Calculated properties

α-Al2O3 [R-3c, no. 167], magnesium atom occupying an aluminum lattice site, charge +1, spin 1, about C1 symmetry, nucleus: Al with 6 O at 1.83 to 1.99 Å, 6.31 Å from the atom with the most spin; r²SCAN on HSE06 geometries; quadrupole coupling constant C_Q(²⁷Al) -2.59 MHz; net spin within the atom's Voronoi cell -0.007 electrons